Calculations on YAgC2O6 (space group #15) with r2SCAN yield an isochoric specific heat at 298 K of 0.509 J/(g K). Calculations on BeS (space group #160) with r2SCAN yield an isochoric specific heat at 298 K of 0.875 J/(g K). Calculations on NiMgCaF6 (space group #163) with r2SCAN+U yield an isochoric specific heat at 298 K of 0.793 J/(g K). Calculations on V2NbO6 (space group #1) with r2SCAN+U yield an isochoric specific heat at 298 K of 0.565 J/(g K). Calculations on ordered SnSe0.5S1.5 (space group #8) with r2SCAN+rVV10 yield an isochoric specific heat at 298 K of 0.334 J/(g K). Calculations on marcasite-type RuAs2 (space group Pnnm) with r2SCAN yield an isochoric specific heat at 298 K of 0.273 J/(g K). With r2SCAN, we obtain for CsBC3BrF9 (space group P213) an isochoric specific heat at 298 K of 0.575 J/(g K). With r2SCAN+rVV10, we obtain for ZnPrCsTe3 (space group #63) an isochoric specific heat at 298 K of 0.203 J/(g K). With r2SCAN+rVV10, we obtain for In4ZnP4S (space group #160) an isochoric specific heat at 298 K of 0.331 J/(g K). Calculations on full-Heusler AuBa2Sb with r2SCAN+rVV10 yield an isochoric specific heat at 298 K of 0.166 J/(g K). With r2SCAN, we obtain for Y6Sr2BaO12 (space group #174) an isochoric specific heat at 298 K of 0.423 J/(g K). With r2SCAN+rVV10, we obtain for ordered In0.75Al0.25Sb (space group #215) an isochoric specific heat at 298 K of 0.222 J/(g K).